Formula  Space group  System  Method  Remark  Energy of formation [eV/atom]
Pd2SSe  #115  -  RPA@r2SCAN  -  -0.4
YCuO3  Pbcm  -  PBEsol  -  -2.2
Pd5NbSi  #123  -  r2SCAN+D3(BJ)-ATM  -  -0.5
VRu2O6  #136  -  r2SCAN  -  -1.6
Cs3SO4F  #140  -  HSE06  -  -2.2
K3BP2  C2/c  -  HSE06  -  -0.4
Hg3MgS2Se2  #42  -  HSE06  -  -0.6
Al2TaHf3C2  #164  P-3m1 ordering, 17% unlike pairs  LAK  doubtful: it includes the strain energy of another functional's geometry  -0.7